Computed values

According to rSCAN, K₂SnCl₆ (potassium tin chloride) (space group P2₁/c, No. 14) (remark: doubtful: it includes the strain energy of another functional's geometry) has an energy relative to the P4/mnc structure of -3.37 meV/atom.